Task: estimate the DD-r2SCANH with spin-orbit coupling result for ordered Mg0.5Cd0.5SiP2 in No. 82.
Answer: excess of the smallest direct bandgap over the fundamental bandgap at the DD-r2SCANH level 0.00 eV